Q: What does mBEEF give for S-site Te in Y5Se5S2 (C2/m) (substituted fraction x = 1/6)?
A: The electronic density of states near the Fermi level (within about 0.4 eV) is 0.178 states/eV per atom.

Task: estimate the r2SCAN result for the (110) surface of Mg3PtAu2 (P4/mmm) (4.5 Å thick layer) (remark: doubtful).
Answer: electronic density of states near the Fermi level (within about 0.2 eV) 0.479 states/eV per atom

Task: estimate the HSE06 result for the (010) surface of Hg2Zn3Se4Te (R3m) (8.4 Å film).
Answer: mean NN distance 2.496 Å, film thickness t from the outermost nuclear positions 7.152 Å and minimum nearest-neighbour distance 2.398 Å

Q: What does LDA give for Cd substituting for Na in Na2Ti6O13 (C2/m) (1 in 4) (remark: doubtful: it includes the strain energy of another functional's geometry)?
A: The substitution energy is 3.17 eV.

In the lab, ZrO2 (phase not stated) shows a refractive index of 2.2 (at 633 nm).
Task: estimate the PBEsol result for ZrO2 (Pnma) (remark: doubtful: two programs disagree under PBEsol).
Answer: refractive index at 589 nm 2.180

Q: What does vdW-DF3-opt2 give for a neutral vacancy on the O sublattice (site 5 of 5) in a sheet of B2S2O9 (periodic cell with 52 atoms) (remark: doubtful)?
A: The ionization energy is 8.89 eV.

Task: estimate the HSE06 result for a neutral vacancy on the Mg sublattice in Mg3Y3IrCuZn (P3) (27-atom cell, chemical potentials of the pure elements) (remark: doubtful: it includes the strain energy of another functional's geometry).
Answer: formation energy 1.49 eV

Q: What does LDA give for the (100) surface of Cu5Zn2Al (I4/mmm) (7.4 Å thick layer)?
A: The vacuum work function is 4.31 eV.